Calculated properties

Compound & Symmetry & Case & Functional & ΔE vs. the undeformed cell [meV/atom] & Axial stress under uniaxial loading (tensile positive) [GPa] \\
\hline
Sn9Si2C & P3m1 & -2.4% uniaxial strain along [1-100], other dimensions held & PET-MAD-S 1.6 (machine-learned potential) & 4.020 & -1.877 \\